Computed values

PBEsol at r2SCAN's lattice run on c-BN, S_N-O_N complex, charge 0, Cs symmetry finished: mean distance from O to 2 B neighbours (for the defect's O) = 1.462 Å